Computed values

rock-salt LiBr (Fm-3m), (001) surface, 10.8 Å film by revPBE+D3(BJ) -> surface energy 0.43 J/m^2
ZnMgSSe (No. 156), (11-20) facet, 8.1 Å thick by r²SCAN (remark: doubtful: it includes the strain energy of another functional's geometry) -> surface energy 0.50 J/m^2
AlTiN2 (No. 156), (11-20) facet, 4.7 Å thick by LDA (remark: doubtful: it includes the strain energy of another functional's geometry) -> surface energy 1.98 J/m^2
rock-salt ZrC (No. 225), (110) facet, 6.6 Å thick by PET-MAD-S 1.6 (machine-learned potential) -> surface energy 3.39 J/m^2; vs measured: ZrC (Fm-3m): mean surface energy 0.9 J/m²
Hf2ZrC3 (P-3m1), (10-10) surface, 8.5 Å film by PBEsol -> surface energy 4.22 J/m^2
RhSn (P213), (001) surface, 7.7 Å film by PET-OMat-S (machine-learned potential) -> surface energy 0.93 J/m^2
TiZrHf2N4 (No. 12), (010) facet, 4.7 Å thick by r²SCAN -> surface energy 2.97 J/m^2
cubic K3Sb (Fm-3m), (110) surface, 17.4 Å film by LDA -> surface energy 0.31 J/m^2
VO2(R), (100) facet, 4.6 Å thick by PBE -> surface energy 0.59 J/m^2
wurtzite CdS (P63mc), (11-20) surface, 4.2 Å film by PBE -> surface energy 0.27 J/m^2
InBPAs (No. 156), (11-20) facet, 5.6 Å thick by vdW-DF-C09 (remark: doubtful: it includes the strain energy of another functional's geometry) -> surface energy 0.57 J/m^2
TiIrSi2 (P21/m), (010) surface, 8.0 Å film by r²SCAN (remark: doubtful: it includes the strain energy of another functional's geometry) -> surface energy 1.37 J/m^2
ZnCdMg2O4 (No. 156), (11-20) facet, 6.7 Å thick by MACE-MPA-0 (machine-learned potential) -> surface energy 0.96 J/m^2
Al2Ru4NbTi (No. 166), (11-20) facet, 8.6 Å thick by SevenNet-l3i5 (machine-learned potential) -> surface energy 2.18 J/m^2
B4N2PAs (P3m1), (11-20) surface, 4.4 Å film by LDA (remark: doubtful: it includes the strain energy of another functional's geometry) -> surface energy 0.49 J/m^2
IrLaSi3 (No. 107), (100) facet, 8.6 Å thick by PET-OMat-S (machine-learned potential) -> surface energy 1.20 J/m^2
TaAs (No. 109), (100) facet, 5.1 Å thick by LDA -> surface energy 2.74 J/m^2
NiPdGe (No. 129), (100) facet, 9.1 Å thick by rev-vdW-DF2 (remark: doubtful: it includes the strain energy of another functional's geometry) -> surface energy 1.74 J/m^2
CsCNS (Pnma), (100) surface, 15.9 Å film by PBEsol -> surface energy 0.11 J/m^2
Ti2CO (No. 166), (11-20) facet, 7.5 Å thick by LDA -> surface energy 3.20 J/m^2
AlRh3 (No. 194), (0001) facet, 8.6 Å thick by PBEsol -> surface energy 2.16 J/m^2
InTaS2 (No. 187), (11-20) facet, 9.8 Å thick by PBEsol -> surface energy 1.23 J/m^2
hcp Al (No. 194), (0001) facet, 11.7 Å thick by PET-MAD-S 1.6 (machine-learned potential) -> surface energy 0.92 J/m^2; vs measured: Al (Fm-3m): mean surface energy 1.1 J/m² (300 K, approximate)
AlAg2Mg (No. 225), (110) facet, 6.9 Å thick by PBE+D3 (remark: doubtful: it includes the strain energy of another functional's geometry) -> surface energy 1.22 J/m^2